{"formula": "Li₃Mg₂SbTe₂", "sg": "I-4m2", "xc": "r²SCAN", "volume per atom [Å³/atom]": 26.6}
{"formula": "GdCuOSe", "sg": "P4/nmm", "xc": "r²SCAN", "formation energy per atom [eV per atom]": -2.15}